Calculated properties

formula & symmetry & system & functional & remark & result \\
\hline
Sc3PtZn3Si2 & P-62m & (10-10) surface, 11.3 Å film & DFT (r2SCAN) & - & mean density of states in a window of roughly ±0.2 eV centred on EF 0.368 states/eV per atom \\
In2Ag3Au3 (11-20) & #156 & 4.4 Å thick & DFT (r2SCAN) & doubtful & mean density of states in a window of roughly ±0.2 eV centred on EF 0.388 states/eV per atom \\
AgIrSc2 (110) & #225 & 6.9 Å thick & DFT (r2SCAN) & - & mean density of states in a window of roughly ±0.2 eV centred on EF 0.798 states/eV per atom \\
TiHf2N (010) & #71 & 6.1 Å thick & DFT (r2SCAN) & - & mean density of states in a window of roughly ±0.2 eV centred on EF 0.697 states/eV per atom \\
Sn5Se6 (010) & #12 & 6.1 Å thick & hybrid DFT (HSE06) & doubtful & mean density of states in a window of roughly ±0.2 eV centred on EF 0.171 states/eV per atom \\
CuIr2Mg3 (100) & #65 & 4.3 Å thick & DFT (r2SCAN) & - & mean density of states in a window of roughly ±0.2 eV centred on EF 0.425 states/eV per atom \\
Y2ZnSn & P21/m & (100) surface, 11.2 Å film & DFT (LDA) & - & mean density of states in a window of roughly ±0.2 eV centred on EF 1.180 states/eV per atom \\
La2Mg (100) & #63 & 3.8 Å thick & r2SCAN+D4 & doubtful & mean density of states in a window of roughly ±0.2 eV centred on EF 1.453 states/eV per atom \\
Sc4TiAs5 & - & (100) film, about 8 Å thick ({310} on the underlying cubic axes), with Lu for the outermost Sc & HSE12s & - & mean density of states in a window of roughly ±0.2 eV centred on EF 0.299 states/eV per atom \\
Mg5Sb (100) & #65 & 4.4 Å thick & DFT (r2SCAN) & - & mean density of states in a window of roughly ±0.2 eV centred on EF 0.516 states/eV per atom \\
AlFe3Ge & - & (10-11) slab, thickness ≈ 8 Å, indices referred to the ordered cell & DFT (r2SCAN) & - & mean density of states in a window of roughly ±0.2 eV centred on EF 0.612 states/eV per atom; degree of spin polarisation around EF -32.14 %; maximum spin magnetic moment on a single atom 2.733 Bohr magnetons \\
ZnIr5W4 & #123 & - & r2SCAN+SOC & - & mean density of states in a window of roughly ±0.2 eV centred on EF 0.421 states/eV per atom \\
ZnRhY (10-10) & #189 & 12.2 Å thick & hybrid DFT (HSE06) & doubtful & mean density of states in a window of roughly ±0.2 eV centred on EF 0.301 states/eV per atom \\
Pd3AuSn6 & R-3m & (11-20) surface, 6.6 Å film & DFT-PBEsol & doubtful & mean density of states in a window of roughly ±0.2 eV centred on EF 0.516 states/eV per atom \\
TaHf2VC4 (11-20) & #166 & 4.7 Å thick & r2SCAN+SOC & - & mean density of states in a window of roughly ±0.2 eV centred on EF 0.458 states/eV per atom \\
NiPtFe4 & - & (110) slab, around 8 Å in thickness, indices relative to the ordered structure's axes, outermost Fe exchanged for Co & DFT-PBEsol & - & mean density of states in a window of roughly ±0.2 eV centred on EF 0.939 states/eV per atom; degree of spin polarisation around EF -65.63 %; maximum spin magnetic moment on a single atom 2.741 Bohr magnetons \\